Computed values

Cd5S4Se(100) surface (space group I-4, no. 82), 13.9 Å film by HSE06 hybrid DFT → E_vac − E_CBM 4.7 eV
AlB7N4P4 (space group Cm, no. 8), nanosheet, 2 layers by r2SCAN+D3(BJ) → electronic density of states near the Fermi level (within about 0.2 eV) 0.049 states/eV per atom
vanadium monoselenide (space group Cmcm, no. 63) by TM → maximum atom-resolved spin moment 2.326 μ_B
Ba3ZrTi2O9 (space group Amm2, no. 38) by r2SCAN+rVV10 → computed maximum gap around the Fermi energy 3.043 eV, computed ε(lowest unoccupied) − ε(highest occupied) 3.043 eV
magnesium cyanamide(11-20) surface (space group R-3m, no. 166), 4.9 Å film by HSE06 hybrid DFT → computed Eg^dir 4.206 eV
Ag4Al7 (space group P1, no. 1), Zn_Ag defect (site 2 of 4), 1 in 12 by GGA-PBEsol (remark: doubtful) → substitution energy 0.1 eV
In8P3As5 (space group R3m, no. 160), V_P (q = 0) defect (site 2 of 3), 48-atom cell by r2SCAN meta-GGA → computed ε(lowest unoccupied) − ε(highest occupied) 0.000 eV
Cd2InVAs4 (space group I-4, no. 82) by GGA-PBEsol → lattice constant a 5.983 angstrom, cell parameter along the c axis 11.53 angstrom
Zn7S2Te5 (space group R3m, no. 160) by HSE06 hybrid DFT → lattice constant a 4.210 angstrom, cell parameter along the c axis 72.09 angstrom
MgSnF6 (space group R-3), (11-20) surface, 8.0 Å film by HSE06 hybrid DFT → computed bandgap energy 7.2 eV
Nb2Co3Al (space group P63/mmc, no. 194) by HSE06 hybrid DFT → electronic density of states near the Fermi level (within about 0.4 eV) 0.760 states/eV per atom
CaRuNiSi2 (space group I-4m2) by r2SCAN meta-GGA → formation energy -0.7 eV/atom
Cd3Hg2S3Se2 (space group C2), (100) surface, 18.8 Å film by r2SCAN meta-GGA → computed Eg^dir 0.993 eV
VCo3Ga2(110) surface (space group P4/mmm, no. 123), 3.8 Å film by AM05 (remark: doubtful: it includes the strain energy of another functional's geometry) → surface formation energy 2.2 J/m2
anti-CdI2-type tantalum hemicarbide, Al_Ta defect, 1 in 18 by PET-OMAD-S (machine-learned potential) → substitution energy 1.6 eV
SrRhAs(001) surface (space group P213, no. 198), 13.0 Å film by HSE06 hybrid DFT → electronic density of states near the Fermi level (within about 0.2 eV) 0.367 states/eV per atom
L12 Pt3Ag (space group Pm-3m), (311) surface, 4.8 Å film by PET-OMat-S (machine-learned potential) → surface formation energy 1.5 J/m2
LaPdHg (space group P31m, no. 157) by HSE06 hybrid DFT → electronic density of states near the Fermi level (within about 0.4 eV) 0.579 states/eV per atom
YSc8(110) surface (space group I4/mmm, no. 139), 20.7 Å film by HSE06 hybrid DFT → computed bandgap energy 0.0 eV
Ba2Hf3O8 (space group C2/m, no. 12) by GGA-PBEsol (remark: doubtful) → hole conductivity effective mass (directional harmonic mean) 2.624 mₑ
Y8Ti, thin (100)-oriented layer, about 10 Å thick ({110} on the underlying cubic axes) by GGA-PBEsol → electronic density of states near the Fermi level (within about 0.2 eV) 1.746 states/eV per atom
HfCo2Al5 (space group I4/mmm) by PET-OMat-S (machine-learned potential) → volume 14 A^3/atom
VMo2(001) surface (space group I4/mmm, no. 139), 13.8 Å film by HISS (remark: doubtful: it includes the strain energy of another functional's geometry) → surface formation energy 4.3 J/m2
ScHf2Zn9 (space group C2/m, no. 12), Cd_Zn defect (site 2 of 3), 1 in 27 by HSE06 hybrid DFT → electronic density of states near the Fermi level (within about 0.4 eV) 0.497 states/eV per atom
Hf3Pt2Se10 (space group C2/m, no. 12), nanosheet, 2 layers by HSEsol → computed Eg^dir 1.285 eV
CuGa2AsS2 (space group I-4m2) by r2SCAN meta-GGA → median optical transition energy 4.710 eV
MgAs2O6 (space group P-31m), (11-20) surface, 9.6 Å film by r2SCAN+D3(BJ) → E_vac − E_CBM 5.1 eV
SrPbScBiO6 (space group R3, no. 146) by GGA-PBEsol (remark: doubtful: the cell and its end members may not have kept one structure) → energy relative to the composition-weighted average of Sr2ScBiO6 and Pb2ScBiO6 in their R-3 forms -3.270 meV atom⁻¹
HfTi2V2N5(110) surface (space group I4/mmm, no. 139), 8.5 Å film by HSE06 hybrid DFT → vacuum work function 2.7 eV
CuAlSTe (space group Cc), (010) surface, 15.9 Å film by PBEsol+D3 (remark: doubtful: it includes the strain energy of another functional's geometry) → surface formation energy 0.7 J/m2
Ba2Zn6Sn3 (space group P31m, no. 157), La_Ba defect, 1 in 6 by optB88-vdW → electronic density of states near the Fermi level (within about 0.4 eV) 0.261 states/eV per atom
CdCN2 (space group R-3m) by PBEsol+D3(BJ) → computed maximum gap around the Fermi energy 2.283 eV, computed ε(lowest unoccupied) − ε(highest occupied) 2.283 eV